Calculations on Co<sub>4</sub>LiGaGe<sub>2</sub> (space group P4/mmm, tetragonal) with LDA (VWN) yield an average DOS within approximately ±0.2 eV of the Fermi level of 0.646 states/eV per atom. With vdW-DF-cx, we obtain for RhCo (space group C2/m) an average DOS within approximately ±0.2 eV of the Fermi level of 1.672 states/eV per atom, an average electron speed at the Fermi level of 2.741 10⁵ m/s, a spin polarization ratio near the Fermi energy of 2.94 % and a maximum site-projected spin moment of 1.386 Bohr magnetons. With PBEsol, we obtain for RuP (space group Immm, orthorhombic) an average DOS within approximately ±0.2 eV of the Fermi level of 0.462 states/eV per atom, an average electron speed at the Fermi level of 5.102 10⁵ m/s, a Hill-averaged shear modulus G<sub>H</sub> of 45.14 GPa, a polycrystalline Young's modulus (Hill) of 126.9 GPa, a polycrystalline Poisson's ratio ν (Hill average) of 0.406 and a longitudinal sound speed in the polycrystalline material of 5.896 km s⁻¹. Calculations on Fe<sub>3</sub>PtPd<sub>4</sub> (space group Pmmm, orthorhombic) (cell parameters taken from Fe<sub>3</sub>PtNi<sub>4</sub>) with PBEsol yield an average DOS within approximately ±0.2 eV of the Fermi level of 0.845 states/eV per atom, a spin polarization ratio near the Fermi energy of -29.95 % and a maximum site-projected spin moment of 2.855 Bohr magnetons. Calculations on Hf<sub>3</sub>Zr<sub>3</sub>PtSb<sub>2</sub> (space group P-62m, hexagonal) with PBEsol yield an average DOS within approximately ±0.2 eV of the Fermi level of 0.603 states/eV per atom. With r²SCAN, we obtain for Y<sub>2</sub>Pt<sub>4</sub>ZnPb<sub>3</sub> (space group P-4m2, tetragonal) (cell parameters taken from Y<sub>2</sub>Pt<sub>4</sub>ZnGa<sub>3</sub>) an average DOS within approximately ±0.2 eV of the Fermi level of 0.490 states/eV per atom. Calculations on Sr<sub>4</sub>Au<sub>3</sub>Sb (space group I4/mmm, tetragonal) (-1% biaxial strain parallel to (001)) with r2SCAN+SOC yield an average DOS within approximately ±0.2 eV of the Fermi level of 0.475 states/eV per atom, a strain energy per atom of 1.499 meV per atom and a mean in-plane normal stress in the tension-positive convention of -0.819 GPa. With r²SCAN, we obtain for TaNb4Ru5 (space group P2/m) (at 7.5 GPa) an average DOS within approximately ±0.2 eV of the Fermi level of 0.612 states/eV per atom. Calculations on Au<sub>2</sub>InGa<sub>2</sub> (space group P6<sub>3</sub>/mmc, hexagonal) (+1% axial strain in the [0001] direction) with rev-vdW-DF2 yield an average DOS within approximately ±0.2 eV of the Fermi level of 0.343 states/eV per atom, a strain energy per atom of 0.922 meV per atom and a uniaxial stress σ (positive in tension) of 1.161 GPa. Calculations on Sc4SbTe3 (space group Pmm2) with HSE06 (remark: doubtful: the k-mesh, or the interpolation on it, may be too coarse) yield an average DOS within approximately ±0.2 eV of the Fermi level of 0.353 states/eV per atom. With r²SCAN, we obtain for Ni2TaAl (space group P4/mmm) an average DOS within approximately ±0.2 eV of the Fermi level of 0.647 states/eV per atom, an average electron speed at the Fermi level of 4.696 10⁵ m/s, a Hill-averaged shear modulus G<sub>H</sub> of 83.93 GPa, a polycrystalline Young's modulus (Hill) of 220.9 GPa, an elastic stiffness constant C<sub>11</sub> of 263.5 GPa and an elastic stiffness constant C<sub>12</sub> of 174.2 GPa. With LDA, we obtain for CoNi5Si3 (space group I-4m2) an average DOS within approximately ±0.2 eV of the Fermi level of 0.446 states/eV per atom. With LDA, we obtain for MoSn2S2Se4 (space group P3m1) an average DOS within approximately ±0.2 eV of the Fermi level of 0.215 states/eV per atom. Calculations on FePSe (space group Immm, orthorhombic) (cell parameters taken from TiPSe) with MS0 yield an average DOS within approximately ±0.2 eV of the Fermi level of 0.741 states/eV per atom, a spin polarization ratio near the Fermi energy of -15.71 % and a maximum site-projected spin moment of 2.524 Bohr magnetons. Calculations on Hg<sub>7</sub>Al (space group Fm-3m, cubic) with HISS yield an average DOS within approximately ±0.2 eV of the Fermi level of 0.303 states/eV per atom. With r2SCAN+SOC, we obtain for PuIr<sub>3</sub>B<sub>2</sub> (space group P6/mmm, hexagonal) (+2.4% (0001) biaxial strain, out-of-plane dimension fixed) an average DOS within approximately ±0.2 eV of the Fermi level of 0.577 states/eV per atom, a maximum site-projected spin moment of 5.168 Bohr magnetons and a maximum on-site orbital magnetic moment (absolute value) of 1.630 Bohr magnetons. With PBEsol, we obtain for Ba3BiAs4 (space group Immm) (+2.25% uniaxial strain along [001], other dimensions held) (remark: doubtful) an average DOS within approximately ±0.2 eV of the Fermi level of 0.367 states/eV per atom. Calculations on NiCu<sub>5</sub> (space group Cmmm, orthorhombic) (P = 5 GPa) with r²SCAN yield an average DOS within approximately ±0.2 eV of the Fermi level of 0.355 states/eV per atom. With vdW-DF-cx, we obtain for CoNiCl<sub>6</sub> (space group P-31m, trigonal) an average DOS within approximately ±0.2 eV of the Fermi level of 0.477 states/eV per atom, a spin polarization ratio near the Fermi energy of 94.68 % and a maximum site-projected spin moment of 0.749 Bohr magnetons. With SCAN+rVV10, we obtain for Hf2GaC (space group R3m) (at 2 GPa) (remark: doubtful: the average over energy may be far from the value at the Fermi level itself, and can even change the other way) an average DOS within approximately ±0.2 eV of the Fermi level of 0.246 states/eV per atom. With PBEsol, we obtain for Ti<sub>5</sub>Mo (space group P-3m1, trigonal) (cell parameters taken from V<sub>5</sub>Mo) an average DOS within approximately ±0.2 eV of the Fermi level of 1.494 states/eV per atom, a Hill-averaged shear modulus G<sub>H</sub> of 20.92 GPa, a polycrystalline Young's modulus (Hill) of 61.00 GPa, an elastic stiffness constant C<sub>11</sub> of 268.1 GPa, an elastic stiffness constant C<sub>12</sub> of 238.6 GPa and an elastic stiffness constant C<sub>13</sub> of 218.8 GPa. Calculations on InBiS<sub>2</sub> (space group C2/m, monoclinic) (P = 3 GPa) with HSE06 yield an average DOS within approximately ±0.2 eV of the Fermi level of 0.108 states/eV per atom. With GFN1-xTB (tight binding), we obtain for Ti<sub>4</sub>O<sub>5</sub> (space group I4/m, tetragonal) (+1% biaxial strain parallel to (100)) an average DOS within approximately ±0.2 eV of the Fermi level of 2.179 states/eV per atom, a strain energy per atom of 0.336 meV per atom and a mean in-plane normal stress in the tension-positive convention of 0.650 GPa. With r2SCAN+rVV10, we obtain for V<sub>5</sub>Fe (space group Cmmm, orthorhombic) an average DOS within approximately ±0.2 eV of the Fermi level of 0.970 states/eV per atom.